| compound | symmetry | case | functional | computed band gap [eV] | measured |
|---|---|---|---|---|---|
| Sn2GeS3Se3 | P3m1 | - | DFT-LDA | 0.1 | - |
| SiSn | R-3m | uniaxial strain ∥ [0001]: +1% | DFT (PBEsol) | 0.0 | - |
| Tl2SnTe | I-42d | at the lattice parameters of In2SnTe | r2SCAN meta-GGA | 0.0 | - |
| In2ZrF6 | P-3m1 | biaxial ε∥ = -1.2%, (0001) plane | MS0 | 3.3 | - |
| RbKAu2SeS | Amm2 | -0.5% biaxial strain in the (001) plane | r2SCAN meta-GGA | 2.2 | - |
| Ga4NP2Sb | R3m | at the lattice parameters of Ga4NP2As | r2SCAN meta-GGA | 0.0 | - |
| Sn3SeS5 | P3m1 | - | RS-DDH+SOC | 1.5 | - |
| Ga2NAs | P3m1 | - | HSE06 hybrid DFT | 0.0 | - |
| IrIn6 | P4/mmm | biaxial ε∥ = +1.5%, (110) plane | HISS | 0.0 | - |
| LaCaSi4 | I-4m2 | at the lattice parameters of SrCaSi4 | HSE06 hybrid DFT | 0.0 | - |
| Ca2Y2AgAuTe6 | Amm2 | biaxially strained by +2% in the (001) plane, cell otherwise fixed | HSE06 hybrid DFT | 1.4 | - |
| KHgBiF6 | P-6 | - | AM05 | 3.2 | - |
| cubic BAs | - | +2% [001] uniaxial strain, lateral dimensions fixed | DFT (PBEsol) | 1.0 | unstrained BAs (zincblende, F-43m): band gap 1.82 eV |
| BaHfSb2O8 | C2/m | - | HSE06 hybrid DFT | 4.4 | - |
| CaInGe | C2/m | at the lattice parameters of SrInGe | HSE03 | 0.0 | - |
| Pb5SSe4 | R3m | - | HISS | 1.5 | - |
| Hf3GeO8 | Pmmm | - | HLE17 | 2.0 | - |
| Cs2TlPO4 | Imm2 | - | AM05 | 3.6 | - |
| NOCl | P21/c | - | rVV10 | 1.6 | - |
| CsTlZrF6 | P312 | - | HSE06 hybrid DFT | 6.3 | - |
| MoAl2 | P4/mmm | - | HSE06 hybrid DFT | 0.0 | MoAl2 (phase not stated): band gap 0 eV (metallic, no gap) |
| SnPtO4 | P2/m | - | HSE03 | 1.3 | - |
| CuCdGaS3 | Cm | biaxially strained by +3% in the (001) plane, cell otherwise fixed | HSE06 hybrid DFT | 1.2 | - |
| InAl4BiSb4 | Cm | - | TPSSh | 1.4 | - |